DFT results

The complex formed by a Ga-on-Mg substitution and a Na-on-Mg substitution in rock-salt MgO (charge -1, spin 1/2, about C2v symmetry, nucleus: Mg with 6 O at 2.05 to 2.11 Å, 4.24 Å from the atom with the most spin, mean of 2 alike) was studied in r2SCAN on HSE06 geometries (remark: this charge is never the stable one), where its ²⁵Mg quadrupolar coupling constant CQ equals -2.25 MHz and its net spin within the atom's Voronoi cell equals 0.009 electrons.